LaSmCr₂O₈ [#119] by r2SCAN+U → Curie temperature excluding 4f moments 24 K, magnetic ordering temperature in the mean-field approximation with 4f moments omitted 34 K, Weiss constant θ without 4f-electron moments -42 K, spin-wave bandwidth 18 meV
La₄BiPSe₂ [#10] by r2SCAN+rVV10 → unscreened plasma frequency 3.40 eV, rms band velocity at the Fermi level 5.48 ×10⁵ m/s, figure of merit ρ0λ 24.3 ×10⁻¹⁶ Ω m², lowest Drude plasma frequency 3.14 eV, ħω_p (max) 3.66 eV, ρ0λ along the best axis 21.6 ×10⁻¹⁶ Ω m²
Hf2GaAl [P21/m] by r2SCAN → computed Eg (with SOC) 0.00 eV
IrZn₂ [#123] by r2SCAN → bulk modulus K 142 GPa